r2SCAN gives a Zn atom (bonded to 4 O; 3.79 Å from the defect) at an O vacancy (charge 0; the missing O was bonded to 1 Ga and 2 Zn; nearest metals Ga at 1.5 Å, Zn at 1.6 Å, Zn at 2.6 Å, Ga at 2.9 Å and Zn at 3.7 Å) in amorphous 1:3:6 indium-gallium-zinc oxide (remark: such values missed their lab check; a learned potential made the glass; includes a lasting rearrangement of the glass; the sign means little, as η is near 1) a C_Q(⁶⁷Zn) of 38.8 MHz and a η (EFG) of 0.94.

LAK on r²SCAN geometries gives a Zn atom (bonded to 4 O; to 5 O without the defect; 2.33 Å from the defect) at an O vacancy holding two H (charge +2; as one H on metal and a hydroxyl; the missing O was bonded to 2 In and 2 Zn; nearest metals In at 1.9 Å, In at 2.1 Å, Zn at 2.4 Å, Zn at 3.1 Å and Ga at 3.6 Å) in InGaZnO4 in a low-density amorphous state at 5.53 g/cm³ (remark: such values missed their lab check; a learned potential made the glass) a C_Q(⁶⁷Zn) of -21.4 MHz.

r2SCAN predicts that a Zn atom (bonded to 4 O; 2.72 Å from the defect) at interstitial H (charge +1; as a hydroxyl; nearest metals Zn at 2.4 Å, Zn at 2.6 Å, Zn at 2.6 Å, Zn at 2.6 Å and Zn at 2.7 Å) in In-Zn-O in the amorphous phase (In:Zn at. ratio 1:2) (remark: such values missed their lab check; a learned potential made the glass; the structure isn't a minimum in HSE06) has a C_Q(⁶⁷Zn) of -19.3 MHz and a η (EFG) of 0.39.

r2SCAN predicts that a Zn atom (neighbours O at 1.98, 1.99 and 2.13 Å; H at 1.63 Å; nearest metal Ga at 2.97 Å; 1.63 Å from the defect) at interstitial H (charge -1; as H on metal; nearest metals Zn at 1.6 Å, Ga at 1.8 Å, Zn at 2.8 Å, Zn at 2.9 Å and Ga at 2.9 Å) in amorphous In-Ga-Zn oxide (In:Ga:Zn = 1:3:2) (remark: such values missed their lab check; a learned potential made the glass; usually not the lowest form at this charge) has a C_Q(⁶⁷Zn) of 21.8 MHz and a η (EFG) of 0.27.

HSE06 on r²SCAN geometries predicts that a Zn atom (bonded to 5 O; 3.46 Å from the defect) at interstitial H (charge +1; as a hydroxyl; nearest metals Zn at 2.5 Å, Zn at 2.6 Å, Zn at 2.6 Å, Zn at 2.9 Å and Zn at 3.0 Å) in amorphous 1:1:2 indium-gallium-zinc oxide (remark: such values missed their lab check; a learned potential made the glass; includes a lasting rearrangement of the glass) has a C_Q(⁶⁷Zn) of 18.0 MHz.

LAK on r²SCAN geometries predicts that a Zn atom (bonded to 4 O; 3.98 Å from the defect) at an O vacancy holding two H (charge +2; as one H on metal and a hydroxyl; the missing O was bonded to 1 In and 3 Zn; nearest metals Zn at 1.9 Å, Zn at 1.9 Å, In at 2.4 Å, Zn at 2.5 Å and Zn at 3.0 Å) in amorphous In-Zn oxide (In:Zn = 1:3) (remark: such values missed their lab check; a learned potential made the glass) has a C_Q(⁶⁷Zn) of -18.7 MHz.

r2SCAN predicts that a Zn atom (bonded to 4 O; to 5 O without the defect; 3.53 Å from the defect) at interstitial H (charge -1; as a hydroxyl; nearest metals In at 2.6 Å, Zn at 2.6 Å, In at 2.7 Å, Zn at 2.7 Å and In at 2.8 Å) in amorphous 5:1:6 indium-gallium-zinc oxide (remark: such values missed their lab check; a learned potential made the glass; the structure isn't a minimum in HSE06; it may ionize in a larger cell; metals trap two of the electrons, and in HSE06 such forms are almost never as stable as charge +1) has a C_Q(⁶⁷Zn) of -21.2 MHz and a η (EFG) of 0.28.

LAK on r²SCAN geometries gives a Zn atom (bonded to 5 O at 1.93 to 2.34 Å) in In-Zn-O in the amorphous phase (In:Zn at. ratio 1:5) (defect-free quenched configuration #2) (remark: such values missed their lab check; a learned potential made the glass) a C_Q(⁶⁷Zn) of -21.0 MHz.

r2SCAN predicts that a Zn atom (bonded to 4 O; 3.77 Å from the defect) at an O vacancy (charge +2; the missing O was bonded to 1 Ga and 3 Zn; nearest metals Ga at 2.5 Å, Zn at 2.6 Å, Zn at 2.7 Å, Zn at 2.8 Å and Ga at 3.6 Å) in Ga-Zn-O in the amorphous phase (Ga:Zn at. ratio 1:1) (remark: such values missed their lab check; a learned potential made the glass; includes a lasting rearrangement of the glass) has a C_Q(⁶⁷Zn) of -31.8 MHz and a η (EFG) of 0.44.

r²SCAN with semicore states gives a Zn atom (bonded to 4 O at 1.89 to 2.02 Å) in amorphous 1:1:4 indium-gallium-zinc oxide (defect-free quenched configuration #4) (remark: such values missed their lab check; a learned potential made the glass) a C_Q(⁶⁷Zn) of -14.2 MHz.

LAK on r²SCAN geometries predicts that a Zn atom (bonded to 4 O at 1.88 to 2.01 Å) in amorphous In-Ga-Zn oxide (In:Ga:Zn = 2:2:1) (defect-free, quenched sample 6) (remark: such values missed their lab check; a learned potential made the glass) has a C_Q(⁶⁷Zn) of 13.5 MHz.

HSE06 on r²SCAN geometries predicts that a Zn atom (bonded to 4 O; 3.75 Å from the defect) at an O vacancy holding one H (charge +1; as H on metal; the missing O was bonded to 3 In and 1 Zn; nearest metals Zn at 2.2 Å, In at 2.2 Å, In at 2.3 Å, In at 2.3 Å and Zn at 3.4 Å) in In-Zn-O in the amorphous phase (In:Zn at. ratio 2:1) (remark: such values missed their lab check; a learned potential made the glass) has a C_Q(⁶⁷Zn) of 16.1 MHz.

LAK on r²SCAN geometries predicts that a Zn atom (bonded to 4 O; 3.18 Å from the defect) at an O vacancy holding one H (charge +1; as H on metal; the missing O was bonded to 3 In and 1 Zn; nearest metals Zn at 2.0 Å, In at 2.2 Å, In at 2.2 Å, In at 2.7 Å and Zn at 3.3 Å) in amorphous In-Zn oxide (In:Zn = 1:1) (remark: such values missed their lab check; a learned potential made the glass) has a C_Q(⁶⁷Zn) of -16.9 MHz.

r2SCAN predicts that a Zn atom (bonded to 4 O and 1 H; to 5 O without the defect; 1.92 Å from the defect) at an O vacancy holding two H (charge +2; as one H on metal and a hydroxyl; the missing O was bonded to 2 In and 1 Zn; nearest metals In at 1.9 Å, Zn at 2.3 Å, In at 2.6 Å, Ga at 2.9 Å and Ga at 3.3 Å) in amorphous In-Ga-Zn oxide (In:Ga:Zn = 3:2:1) (remark: such values missed their lab check; a learned potential made the glass) has a C_Q(⁶⁷Zn) of 23.1 MHz and a η (EFG) of 0.63.